Computed values

Formula	Case	Method	Remark	Result
a-Ga-Zn-O (cation ratio Ga:Zn = 1:1)	O atom (bonded to 2 Ga and 1 Zn; 2.75 Å from the defect) at interstitial H (charge -1; as H on metal; nearest metals Zn at 1.6 Å, Zn at 1.8 Å, Ga at 3.1 Å, Ga at 3.1 Å and Zn at 3.3 Å)	HSE06 on r2SCAN geometries	such values missed their lab check; a learned potential made the glass; usually not the lowest form at this charge	¹⁷O quadrupole coupling C_Q (eQV_zz/h) 5.28 MHz
a-In-Ga-O (cation ratio In:Ga = 1:5)	O atom (bonded to 3 Ga; 2.88 Å from the defect) at an O vacancy holding one H (charge +1; as H on metal; the missing O was bonded to 3 Ga; nearest metals Ga at 1.7 Å, Ga at 2.1 Å, Ga at 2.2 Å, Ga at 3.4 Å and Ga at 3.6 Å)	HSE06 on r2SCAN geometries	such values missed their lab check; a learned potential made the glass; the structure isn't a minimum in HSE06	¹⁷O quadrupole coupling C_Q (eQV_zz/h) 7.13 MHz
amorphous In-Ga-Zn oxide (In:Ga:Zn = 2:1:1)	O atom (bonded to 3 In and 1 Ga; 3.12 Å from the defect) at two interstitial H from a split H2 (charge 0; as one H on metal and a hydroxyl; the metals nearest to either H are In at 1.7 Å, Zn at 2.5 Å, Ga at 2.6 Å, In at 2.6 Å and Ga at 3.0 Å)	r²SCAN	such values missed their lab check; a learned potential made the glass; the structure isn't a minimum in HSE06	¹⁷O quadrupole coupling C_Q (eQV_zz/h) 2.98 MHz; quadrupolar asymmetry parameter η_Q 0.47
amorphous mixed oxide of indium, gallium and zinc in the atomic proportions 5:1:6	O atom (bonded to 1 In and 2 Zn; 3.53 Å from the defect) at interstitial H (charge -1; as a hydroxyl; nearest metals Zn at 2.5 Å, Zn at 2.6 Å, Ga at 2.6 Å, Zn at 2.7 Å and Zn at 3.0 Å)	LAK on r2SCAN geometries	such values missed their lab check; a learned potential made the glass; it may ionize in a larger cell; metals trap two of the electrons, and in HSE06 such forms are almost never as stable as charge +1; includes a lasting rearrangement of the glass	¹⁷O quadrupole coupling C_Q (eQV_zz/h) 4.49 MHz
amorphous In-Zn oxide (In:Zn = 5:1)	O atom (bonded to 3 In; 3.98 Å from the defect) at interstitial H (charge -1; as a hydroxyl; nearest metals Zn at 2.5 Å, In at 2.6 Å, In at 2.6 Å, In at 2.7 Å and In at 3.1 Å)	r²SCAN	such values missed their lab check; a learned potential made the glass; it may ionize in a larger cell; metals trap two of the electrons, and in HSE06 such forms are almost never as stable as charge +1; includes a lasting rearrangement of the glass	¹⁷O quadrupole coupling C_Q (eQV_zz/h) 5.26 MHz; quadrupolar asymmetry parameter η_Q 0.34
a-In-Ga-O (cation ratio In:Ga = 1:2)	O atom (bonded to 2 In and 1 Ga; to 3 In and 1 Ga without the defect; 2.61 Å from the defect) at interstitial H (charge +1; as a hydroxyl; nearest metals Ga at 2.4 Å, In at 2.6 Å, In at 2.7 Å, In at 2.9 Å and Ga at 3.1 Å)	LAK on r2SCAN geometries	such values missed their lab check; a learned potential made the glass	¹⁷O quadrupole coupling C_Q (eQV_zz/h) 5.13 MHz
amorphous mixed oxide of indium, gallium and zinc in the atomic proportions 2:3:1	O atom (bonded to 1 In, 1 Ga and 1 Zn; 2.78 Å from the defect) at an O vacancy holding one H (charge +1; as H on metal; the missing O was bonded to 1 In and 2 Ga; nearest metals Ga at 1.8 Å, In at 1.9 Å, Ga at 2.8 Å, Ga at 3.3 Å and Ga at 3.4 Å)	LAK on r2SCAN geometries	such values missed their lab check; a learned potential made the glass	¹⁷O quadrupole coupling C_Q (eQV_zz/h) 5.17 MHz
amorphous Ga-Zn oxide (Ga:Zn = 1:2)	O atom (bonded to 4 Zn; 3.63 Å from the defect) at interstitial H (charge -1; as a hydroxyl; nearest metals Zn at 2.2 Å, Zn at 2.4 Å, Zn at 2.4 Å, Zn at 2.4 Å and Zn at 2.7 Å)	r²SCAN	such values missed their lab check; a learned potential made the glass; metals trap two of the electrons, and in HSE06 such forms are almost never as stable as charge +1; includes a lasting rearrangement of the glass	¹⁷O quadrupole coupling C_Q (eQV_zz/h) -2.08 MHz; quadrupolar asymmetry parameter η_Q 0.79